Computed values

| compound | space group | case | theory | mean separation ⟨d⟩ between chlorine and its 4 closest neighbors [Å] |
|---|---|---|---|---|
| MnLi2Br2Cl2 | Cmmm | superlattice with a 1 + 1 repeat | PBEsol | 2.537 |